DFT results

reaction Hf(N(CH3)2)4(g) + SiH2Cl2(g) → HfSi(s) + 4 CH3NCH2(g) + 2 H2(g) + 2 HCl(g) by RPBE//rev-vdW-DF2 (remark: this method missed its lab check, putting depositions too far uphill) -> reaction energy from total electronic energies 5.61 eV, ΔG_rxn (200 °C, each gas at 1 bar) 1.04 eV, ΔG_rxn (300 °C, each gas at 1 bar) 0.23 eV, ΔG_rxn (400 °C, each gas at 1 bar) -0.58 eV
reaction Co(acac)3(g) + 3/2 SiH3Cl(g) → CoSi(s) + 21/8 CH3CHCHC(CH3)O(g) + 1/2 SiHCl3(g) + 3/2 CO2(g) + 3/8 CO(g) + 2 H2(g), acac: acetylacetonate by RPBE//rev-vdW-DF2 (remark: this method missed its lab check, putting depositions too far uphill) -> reaction energy from total electronic energies -0.60 eV, ΔG_rxn (200 °C, each gas at 1 bar) -4.26 eV, ΔG_rxn (300 °C, each gas at 1 bar) -4.95 eV, ΔG_rxn (400 °C, each gas at 1 bar) -5.65 eV